Calculated properties

Formula & Space group & System & Functional & Remark & Diffusion barrier along [010] without ZPE correction [eV] & ZPE-corrected diffusion barrier along [010] [eV] \\
\hline
NiSi & Pnma & P migration by the interstitial mechanism, at rest P takes a site of Ni and pushes that atom out & r2SCAN & not checked against measurements; reaching this path from the most stable site may cost more & 1.62 & 1.61 \\